Calculated properties

Zn2SSe [P3m1], uniaxial [11-20] strain of +2%, laterally clamped by Stillinger-Weber (force field) -> lowest zone-center optical phonon frequency (negative if imaginary) 97.27 cm⁻¹
GaAlBP3 [P3m1] by HSE06@PBE -> calculated VBM–CBM gap 1.6 eV
PbSc2ZrO6 (lead scandium zirconium oxide) [R32] by SevenNet-l3i5+D3(BJ) (machine-learned potential) -> lowest zone-center optical phonon frequency (negative if imaginary) -229.8 cm⁻¹
BaSrZr2O6 (barium strontium zirconium oxide) [Pmm2] by PBEsol -> heat of formation -3.4 eV atom⁻¹
NaSbBr2Cl2 [Pm] by PBE+D3(BJ) -> volume per atom 30 Å³/atom
YScInN3 [P3m1] by PBE+rVV10L -> calculated direct band gap 2.022 eV
Pb5STe4 [I4/mmm], +2% biaxial strain in the (001) plane by AM05 (remark: doubtful) -> hole effective mass mh* harmonically averaged over directions 0.135 m₀
NbPtNi2Si4 [Pm] by PBEsol -> average DOS within approximately ±0.2 eV of the Fermi level 0.418 states/eV per atom